DFT results

r2SCAN+D3(BJ) gives AsPS4Ti4 [P2/m] a formation energy of -1.39 eV per atom.
r2SCAN meta-GGA predicts that AlAuTi [Immm] has a formation energy of -0.52 eV per atom.